Compound; Space group; Functional; Calculated direct band gap [eV]
BaLuInO4; Pnma; HSE06; 4.53
UWO₆; R3̄, no. 148; HSE06; 3.29